First-principles data

| crystal | space group | system | theory | remark | result |
|---|---|---|---|---|---|
| Mg-doped m-Hf0.5Zr0.5O2 (space group P21/c), 3.12 cat.% Mg, with 1.56% compensating and 1.56% uncompensated vacancies on the O sites | - | 0 GPa, Zr16Hf15MgO62 quasirandom supercell, single configuration | r2SCAN+rVV10 | - | density 7.738 g/cm³; effective polar phonon frequency 349 cm-1 |
| Al3Sc | Pm-3m | randomly placed Ru atoms on Al sites, 12.0 per 100 lattice sites, or 16% of the Al sites | PBEsol | - | density 4.07 g/cm³; volume change from the perfect crystal with as many sites (uncertain by 0.5 points or more) -2.8 % |
| charge-compensated La/Si co-doped polar orthorhombic HfO2 (Pca2_1) with La on 12.5% and Si on 6.25% of cation sites and vacancies on 3.12% of O sites | - | 0 GPa, Hf26La4Si2O62 quasirandom supercell, single configuration | r2SCAN+rVV10 | - | density 9.420 g/cm³; effective polar phonon frequency 277 cm-1 |
| Ba/Nb co-doped tetragonal ZrO2 (P42/nmc) with 6.25% Ba and 12.5% Nb on the cation sites | - | 0 GPa, Zr26Nb4Ba2O64 quasirandom supercell, single configuration | r2SCAN+rVV10 | the tetragonal cell is distorted, and is tetragonal only on average | density 5.963 g/cm³ |
| polar orthorhombic (Pca21) HfO2 with Si on 3.12% of the cation sites and Ce on 3.12% of the cation sites | - | stress-free, one quasi-random Hf30SiCeO64 cell | r2SCAN+rVV10 | - | density 10.227 g/cm³; effective polar phonon frequency 301 cm-1 |
| Ta60C15N25 as a non-crystalline solid | - | quenched from the melt | PBEsol | a learned potential made the glass | density 14.4 g/cm³ |
| Ti48Al12N40 as a non-crystalline solid | - | quenched from the melt | PBEsol | a learned potential made the glass | density 4.48 g/cm³ |
| amorphous Ta60Al15C25 | - | melt-quenched | PBEsol | a learned potential made the glass | density 13.1 g/cm³ |